First-principles data

Crystal & Space group & Theory & Mean density of states in a window of roughly ±0.4 eV centred on E$_F$ [states/eV per atom] \\
\hline
Mo$_3$W$_2$TaN$_6$ & P3m1, #156 & WC & 0.687 \\